First-principles data

crystal & space group & case & method & remark & result \\
\hline
pristine platinum (111) substrate & - & O atom (bonded to C; O-C 1.17 Å; one of 3 alike) of intact adsorbed Mo(CO)6, surface coverage 0.94 nm⁻² & r2SCAN on r2SCAN+rVV10 geometries & at best metastable, as a reacted form is lower & O Bader charge (ground state) -1.13 e; Bader charge on core-ionised O, counting the hole's positive charge -0.73 e; adsorbate's uptake of Bader electrons in response to core ionisation (overstates the charge transfer) 0.86 \\
cubic diamond (carbon) & - & vanadium substitutional, total magnetic moment 1 μB for q = 0 and 2 μB for q = -1 & HISS & such values missed their lab check & emission linewidth at 0 K for electron capture by the 0 charge state 0.18 eV; PL FWHM (0 K, hole capture, initial charge -1) 0.17 eV \\
pristine (0001) facet of Co & - & ordered monolayer of the alcohol C10H5F17O (R-OH → RO* + ½ H2, R = 1H,1H,2H,2H-perfluorodecyl), areal density 2.72 nm⁻², 1-molecule supercell & rev-vdW-DF2 & not checked against measurements & ΔE_rxn per molecule (vs uncoated surface + gas, negative if favourable) -1.36 eV; reaction energy per unit area relative to the uncoated surface and gas-phase molecules (negative = favorable) -3.7 eV/nm²; work function of the bare surface 5.23 eV \\
Al(C2H5)3 on Al-terminated ZrAl3(110) with the ZrAl₃-type (D0₂₃) structure & - & - & detailed balance with unit sticking on r2SCAN+rVV10//rev-vdW-DF2 & the same calculation in rev-vdW-DF2 missed its lab check on binding energies; some starts fell apart, so it may be short-lived & log₁₀ of the desorption rate coefficient in s⁻¹ at 200 °C 3.1; log₁₀ of the desorption rate coefficient in s⁻¹ at 300 °C 5.8; log₁₀ of the desorption rate coefficient in s⁻¹ at 400 °C 7.7 \\
reaction of F⁻ with Si(OH)3-CF3 in water that breaks the Si-C bond (cluster model of an as-made or post-plasma low-k film) & - & associative pathway, 3 additional explicit waters, etchant concentration 1 mol/L & LC-ωPBE-D3(BJ)/SMD//B3LYP-D4 & this method missed its lab check & Δ‡G at 25 °C (greatest increase from the reactants or any preceding local minimum) 79.5 kJ mol⁻¹; log10 of the per-bond transition state theory rate in s⁻¹ at 25 °C in 1 M etchant -1.1 \\
polar o-ZrO2 with 12.5% of the cations replaced by Eu and 3.12% of the O sites left vacant as compensation & - & zero external stress, one Zr28Eu4O62 SQS supercell, one domain, index 1 for the long axis and 3 for the polar axis, pointing along P relative to fluorite & r²SCAN & not checked against measurements; a more distorted form of the stress-free polar phase is lower; functionals disagree widely & piezoelectric modulus e33 -0.90 C/m2 \\
diamond cubic silicon & Fd-3m & Te_{Si}-Zn_{Si} associate, charge +1, spin 1/2, about Cs symmetry, nucleus: Si with 3 Si at 2.32 to 2.36 Å and 1 Zn at 2.39 Å, with the most spin, mean of 2 alike & r2SCAN on HSE06 geometries & probably depends on the cell's size & spin-up minus spin-down electron count in the atom's Voronoi cell 0.110 electrons \\
non-crystalline In–Ga–Zn oxide with [In]:[Ga]:[Zn] = 3:2:1 & - & Ga atom (bonded to 5 O; 3.77 Å from the defect) at interstitial H (charge -1; as H on metal; nearest metals Zn at 1.7 Å, Zn at 1.8 Å, Ga at 3.1 Å, Zn at 3.1 Å and Ga at 3.2 Å) & r²SCAN & such values missed their lab check; a learned potential made the glass; usually not the lowest form at this charge & gallium-71 quadrupolar coupling C_Q 9.5 MHz; ηQ 0.56 \\
Al substituting for Hf at the (110) twin boundary in monoclinic HfO2 & - & most stable site, charge -1, one solute atom per 1.15 nm² & r²SCAN & no finite-size charge correction & minimum Al-O distance from the solute 1.84 Å; Bader charge on the Al solute atom 2.59 e; Voronoi cell volume of the Al solute 8.5 Å³ \\
reaction Hf(N(CH3)2)2(NH3)(Cp)* → Hf(N(CH3)2)2(NH2)(Cp)* + H* on Hf/N-terminated HfN(100) & - & - & rev-vdW-DF2 & this method missed its lab check; the barrier may be too low, as DFT didn't follow the whole path & forward activation barrier from the adsorbed reactant 0.89 eV \\
IrO2 & P42/mnm & Pt on O's site & PBEsol on r2SCAN geometries & not checked against measurements & Pt impurity formation energy, referenced to bulk Pt and O2 6.87 eV \\
BiSbTe3 & P2/m & W_{Sb} center, chemically ordered alloy & DD-RSH-CAM & - & W–Te nearest-neighbour bond length for charge 0 2.82 Å; displacement of W from the lattice site in charge state 0 0.20 Å \\
AlHI(ads) → AlI(ads) + H(ads) on Al-terminated NiAl(100) & - & - & rev-vdW-DF2 & this method missed its lab check & forward activation barrier from the adsorbed reactant 0.35 eV \\
wurtzite gallium(III) nitride & P63mc & Be_{Ga}-Va_{N} associate, charge +1, spin 1/2, about C3v symmetry, nucleus: Ga with 4 N at 1.94 to 1.97 Å, 5.26 Å from the atom with the most spin, mean of 3 alike & HSE & this charge is never the stable one & ⁶⁹Ga quadrupole coupling constant 4.78 MHz; quadrupolar asymmetry parameter ηQ 0.28; spin-up minus spin-down electron count in the atom's Voronoi cell 0.002 electrons; local s-channel spin population (PAW-sphere projection) 0.001 electrons; p contribution to the site's PAW-sphere spin magnetisation 0.001 electrons \\
non-crystalline In–Ga–Zn oxide with [In]:[Ga]:[Zn] = 1:4:1 & - & O atom (bonded to 2 In and 1 Ga; 2.70 Å from the defect) at interstitial H (charge -1; as H on metal; nearest metals Ga at 1.6 Å, Zn at 1.8 Å, Ga at 2.8 Å, Ga at 2.9 Å and In at 3.1 Å) & r²SCAN & such values missed their lab check; a learned potential made the glass; usually not the lowest form at this charge; includes a lasting rearrangement of the glass & C_Q(¹⁷O) 5.17 MHz; ηQ 0.21 \\
ZrSiO4 (zirconium orthosilicate) & I41/amd & As_{i} center & HSE & a lower state may be missing; this method missed its lab check & highest stable defect charge state 5 e; lowest charge state that is stable -3 e \\